With r2SCAN meta-GGA, we obtain for AgZn2InS4 (No. 121) (anion: S) a reaction energy for hydrolysis to H2S of 0.12 eV per H₂O.

With r2SCAN meta-GGA, we obtain for olivine-type Mg2SiS4 (anion: S) a reaction energy for hydrolysis to H2S of -1.09 eV per H₂O.

With HSE06+D3, we obtain for Ag2BeSnS4 (No. 82) (anion: S) a reaction energy for hydrolysis to H2S of -0.95 eV per H₂O.

With r2SCAN meta-GGA, we obtain for Cu6Zn3Sn3Se4S8 (No. 8) (anion: S) a reaction energy for hydrolysis to H2S of 0.16 eV per H₂O.